Simulation summary

With optB86b-vdW, we obtain for Hg$_{\mathrm{Cd}}$ (site 6 of 6) in cadmium monosulfide (CdS) [Cm, No. 8] (substituted fraction x = 1/18) (remark: doubtful: it includes the strain energy of another functional's geometry) a substitution energy of 1.05 eV.
With HSE06, we obtain for Ga$_{\mathrm{Sb}}$ in La$_{3}$Sb [Pm$\bar{3}$m, No. 221] (substituted fraction x = 1/8) a substitution energy of 1.74 eV.
With OFR2, we obtain for K substituting for Ti in anatase TiO$_2$ (1 in 10) (remark: doubtful: it includes the strain energy of another functional's geometry) a substitution energy of 11.36 eV.
With optB88-vdW, we obtain for In$_{\mathrm{Ag}}$ (site 1 of 2) in AuAg$_{2}$Sn [I$\bar{4}$m2, No. 119] (substituted fraction x = 1/16) (remark: doubtful: it includes the strain energy of another functional's geometry) a substitution energy of 0.51 eV.
Calculations on Ag$_{\mathrm{Cu}}$ in ordered CuInS$_{1.5}$Te$_{0.5}$ [C2, No. 5] (substituted fraction x = 1/8) with PBEsol yield a substitution energy of 0.29 eV.
With SevenNet-l3i5 (machine-learned potential), we obtain for S$_{\mathrm{Se}}$ in germanium(IV) selenide (GeSe$_{2}$) [I$\bar{4}$2d, No. 122] (substituted fraction x = 1/32) a substitution energy of -0.05 eV.
With PET-OMAD-S (machine-learned potential), we obtain for Zr$_{\mathrm{La}}$ in LaIrAl$_{6}$ [P4/mmm, No. 123] (substituted fraction x = 1/4) a substitution energy of 0.95 eV.
With MACE-MPA-0 (machine-learned potential), we obtain for Ti$_{\mathrm{W}}$ in WMn$_{4}$Ru [F$\bar{4}$3m, No. 216] (substituted fraction x = 1/4) a substitution energy of -0.42 eV.
Calculations on Y$_{\mathrm{Au}}$ in A15 V$_{3}$Au [Pm$\bar{3}$n, No. 223] (substituted fraction x = 1/8) with rMS-RPBEl (remark: doubtful: it includes the strain energy of another functional's geometry) yield a substitution energy of 3.29 eV.
With r2SCAN+D3(BJ), we obtain for Se$_{\mathrm{S}}$ in AuAg$_{2}$S$_{2}$ [I4/mmm, No. 139] (substituted fraction x = 1/10) a substitution energy of 0.21 eV.
With r2SCAN+SOC, we obtain for Sn$_{\mathrm{Zn}}$ (14-fold site) in NbCu$_{2}$Zn$_{3}$ [P4/mmm, No. 123] (substituted fraction x = 1/12) (remark: doubtful: it includes the strain energy of another functional's geometry) a substitution energy of 0.65 eV.
With r2SCAN+rVV10, we obtain for Fe substituting for Pd (12-fold site) in Pd7CuP2 [Fmmm] (1 in 21) (remark: doubtful: it includes the strain energy of another functional's geometry) a substitution energy of 0.79 eV.